DFT results

| compound | symmetry | theory | magnetic moment per atom [μB/atom] |
|---|---|---|---|
| monoclinic Co7GeF16 | Pm | r²SCAN+U | 0.1 |